We ran r2SCAN+SOC on I substituting for Se (site 2 of 2) in Y6Ge2SbSe3 (P-1) (1 in 12) and found that its N(E) within ~0.4 eV of EF is 0.231 states/eV per atom.
We ran HSE on Al₂Cu₄HfCa (P6̄m2) and found that its N(E) within ~0.4 eV of EF is 0.333 states/eV per atom.
When Au substituting for Ru (site 2 of 3) in La2Ru5Si4 (Fmmm) (5% Au) is calculated with OFR2, the N(E) within ~0.4 eV of EF is 0.378 states/eV per atom.
We ran HSE on Pb on the P site (site 4 of 5) in Nb₈AsP₇ (Amm2) (1 in 14) and found that its N(E) within ~0.4 eV of EF is 0.232 states/eV per atom.
We ran GGA-PBEsol on Ta on the Ti site in Ti₄O₅ (I4/m) (6.25% Ta) and found that its N(E) within ~0.4 eV of EF is 0.461 states/eV per atom.
When a neutral missing Sr atom in Zn₃Mg₆Sr₂ (P31m) (33-atom cell) is calculated with HISS, the N(E) within ~0.4 eV of EF is 0.510 states/eV per atom.
We ran GGA-PBEsol on Sb on the Bi site in BiNbTi₆ (Amm2) (1 in 4) and found that its N(E) within ~0.4 eV of EF is 1.231 states/eV per atom.
We ran r2SCAN+D3(BJ) on As on the Se site (site 3 of 3) in TiZr₂Se₃Te₃ (P3m1) (1 in 12) (remark: doubtful: the average over energy may be far from the value at the Fermi level itself, and can even change the other way) and found that its N(E) within ~0.4 eV of EF is 0.253 states/eV per atom.